- Mn3 Te8 V1, neutral antisite vanadium on the manganese sublattice in a sheet, supercell of 36 atoms: HISS (remark: doubtful: the moment doesn't fit the electron count, so bands are partly filled on this k-mesh) net magnetic moment of the simulation cell (spin only) 29.01 μB, largest single-site spin moment (m_max) 4.096 μB